DFT results

Formula	Symmetry	System	Functional	Remark	Result
SrHfP2	R3m, no. 160	-	r2SCAN meta-GGA	-	computed band gap 0.00 eV
TiAu2Al(1 1 0) surface	P4/mmm, no. 123	6.5 Å film	PBEsol+DMFT	-	largest lasting moment of a d shell in the paramagnet 0.803 μB; largest instantaneous moment of a d shell 1.812 μB; mass enhancement of the quasiparticles 1.538
Cu4Al	P-3m1	(10-11) surface, 9.0 Å film	r2SCAN meta-GGA	-	density of states within about 0.2 eV of the Fermi level 0.367 states/eV per atom
Ga4Al2PAs5	P1, no. 1	neutral P_{Al} center (site 1 of 2), 24-atom cell, from the pure elements	DFT (PBEsol)	doubtful	formation energy 2.44 eV
SrAgIn(10-10) surface	P-62m, no. 189	13.5 Å film	HISS	doubtful: it includes the strain energy of another functional's geometry	surface energy 0.67 J/m2
MgTi2Sn	P4/mmm, no. 123	In_{Mg} center, 1 in 8	PET-OMAD-S (machine-learned potential)	-	substitution energy -0.31 eV
Tl2Pd3Se4(1 1 0) surface	Fmmm, no. 69	10.8 Å film	LAK	-	electron affinity 4.67 eV
Ba2RhNi(11-20) surface	R3m, no. 160	6.4 Å film	PET-OMat-S (machine-learned potential)	-	surface energy 0.49 J/m2
Fe3Pt2Ni	P4/mmm, no. 123	-	PET-OMat-S (machine-learned potential)	-	volume 13.1 Å³/atom
Pt2NiCu3	-	(001) film, about 11 Å thick (on the ordered crystal's own axes), with Ru for the outermost Cu	r2SCAN meta-GGA	-	density of states within about 0.2 eV of the Fermi level 0.746 states/eV per atom; spin polarisation near the Fermi level -35.17 %; largest spin moment on one atom 2.094 μB
ordered RbNaCdTe0.5Se1.5	Pm, no. 6	-	mTASK	-	mean electron effective mass 0.39 m_e
Ni5Cu(1 0 1) surface	P4/mmm, no. 123	4.8 Å film	PBEsol+SOC	-	work function 4.84 eV
CeOBiS2(1 0 0) surface	P4/nmm, no. 129	6.0 Å film	DFT (PBEsol)	-	surface energy 0.79 J/m2
NaBeP(1 0 1) surface	P4/nmm, no. 129	13.0 Å film	sX-LDA	-	ionization energy 4.73 eV
Si2C	Cm	S substituting for C (site 1 of 4), 1 in 12	r2SCAN meta-GGA	-	substitution energy 1.32 eV
ZrFeNi2Pd2	Imm2, no. 44	-	DFT-LDA	-	density of states within about 0.4 eV of the Fermi level 1.133 states/eV per atom; spin polarisation near the Fermi level -58.40 %; largest spin moment on one atom 2.990 μB
CaIrCoSi2	I-4m2, no. 119	neutral Ca_{Ir} center, 25-atom cell	HSE06 hybrid DFT	-	density of states within about 0.4 eV of the Fermi level 0.313 states/eV per atom
Nb6PtGa	I4/mmm, no. 139	-	DFT (PBEsol)	-	volume 16.9 Å³/atom
Sc4Cr2MnReC2Si4	P1, no. 1	-	DFT (PBEsol)	-	net magnetic moment 0.03 μB/atom
Fe3As(10-10) surface	P6_3/mmc, no. 194	4.3 Å film	r2SCAN meta-GGA	-	net magnetic moment 2.04 μB/atom
strontium orthostannate	Cmce, no. 64	Cu_{Sn} center, 1 in 4	r2SCAN meta-GGA	-	substitution energy 5.14 eV
tetragonal scheelite bismuth vanadate	-	Ni_{V} center, 1 in 4	r2SCAN+rVV10	-	computed widest gap near the Fermi level 0.600 eV; computed gap between filled and empty levels 0.000 eV
ordered Hg0.25Zn0.75S0.75Se0.25(11-20) surface	R3m, no. 160	7.8 Å film	PET-MAD-S 1.6+D3(BJ) (machine-learned potential)	-	surface energy 0.51 J/m2
CrSeI	P2_1/m, no. 11	sheet, 2 layers	DFT-LDA	doubtful	hole mass (harmonic mean over directions) 0.899 m_e